Hf2Au8Zn (Immm), (001) surface, 12.7 Å film
functional: r2SCAN
electronic density of states near the Fermi level (within about 0.2 eV): 0.375 states/eV per atom